Calculated properties

- amorphous Ga-Zn oxide (Ga:Zn = 5:1), O atom (bonded to 3 Ga; 3.27 Å from the defect) at an O vacancy (charge 0; the missing O was bonded to 3 Ga; nearest metals Ga at 1.6 Å, Ga at 1.6 Å, Ga at 2.3 Å, Ga at 3.3 Å and Ga at 3.7 Å): LAK on r2SCAN geometries (remark: such values missed their lab check; a learned potential made the glass) ¹⁷O quadrupolar coupling constant C_Q 5.75 MHz